Computed values

r2SCAN+U predicts that inverse weberite MnVF5·2H2O has a net spin moment of 0.00 Bohr magnetons per atom.